DFT results

Task: estimate the RPBE result for B atom migration along the coincidence-matched Ir(111)/TiN(111) heterointerface with N-terminated TiN (matched at 16:13 surface cells, rotated by 13.9°, TiN strained by 0.8% and 0.8%) (remark: the same calculation in r2SCAN missed its lab check; an idealized interface).
Answer: interstitial B migration energy along [1̄01] 1.14 eV and interstitial B migration energy along [12̄1] 1.14 eV

Task: estimate the PBEsol result for intergranular diffusion of B along the Σ13 (431)[1̄11] symmetric tilt grain boundary of bcc W (remark: the same calculation in r2SCAN missed its lab check).
Answer: interstitial B migration energy along [1̄11] 0.95 eV and interstitial B migration energy along [25̄7] 3.09 eV

Q: What does RPBE give for B diffusion along the coincidence interface of Mo(001) with TiN(001) (matched at 8:9 surface cells, rotated by 45°, TiN strained by -0.7% and -0.7%) (remark: the same calculation in r2SCAN missed its lab check; an idealized interface)?
A: The interstitial B migration energy along [010] is 1.45 eV and the interstitial B migration energy along [1̄00] is 1.45 eV.

Task: estimate the RPBE result for B diffusion along the Σ9 (221)[1-10] symmetric tilt grain boundary in fcc Rh (remark: the same calculation in r2SCAN missed its lab check).
Answer: interstitial B migration energy along [11̄0] 0.34 eV and interstitial B migration energy along [114̄] 2.18 eV